First-principles data

formula  space group  case  theory  remark  result
AlN(10-10), with one NH2 on each top Al and one H on each top N  -  reaction N-H* + SiH2(NEt2)2 → N-SiH2(NEt2)* + HNEt2 (first ligand exchange), 0.93 nm² cell  r2SCAN+rVV10  -  slab HOMO energy vs. vacuum before reaction -5.28 eV; slab LUMO energy relative to vacuum before the reaction step -1.14 eV; post-reaction HOMO level of the slab relative to E_vac (any gaseous by-product removed) -5.05 eV; lowest unoccupied orbital energy of the slab on the vacuum scale after the step, once any gaseous product has left -1.14 eV
α-cristobalite SiO2(101) with 4.9 single silanols per nm²  -  band of the bend of CH bonded to two C and Ru (mixed with the Si-O stretch of OH bonded to Ru and Si; the 5th highest in wavenumber of 5 such; 6 modes per cell) at the reacting site after the step O-H* + RuCp2 → O-Ru(C5H5)* + CpH, 1.6 nm² cell  rev-vdW-DF2  not checked against measurements; the product may have lower forms  integrated IR absorption intensity per cell, polarised along the surface normal 76 km/mol
amorphous InZnO_x (In/Zn = 1/5)  -  O atom (bonded to 2 In and 2 Zn; 3.32 Å from the defect) at an O vacancy holding one H (charge +1; as H on metal; the missing O was bonded to 4 Zn; nearest metals Zn at 1.9 Å, Zn at 2.0 Å, Zn at 2.2 Å, Zn at 2.3 Å and Zn at 2.7 Å)  r²SCAN  such values missed their lab check; a learned potential made the glass  C_Q (e²qQ/h) of ¹⁷O -2.46 MHz; asymmetry parameter η of the electric field gradient tensor 0.45
rutile tin dioxide  No. 136  gallium-for-tin substitution paired with an antimony-for-tin substitution, charge +1, spin 1/2, about Cs symmetry, nucleus: Sn with 6 O at 2.07 Å, 4.66 Å from the atom with the most spin  HSE  the isotropic part lacks core polarization  a_iso(¹¹⁹Sn) 14.4 MHz; ¹¹⁹Sn dipolar hyperfine coupling T (A∥ = a_iso + 2T) 0.41 MHz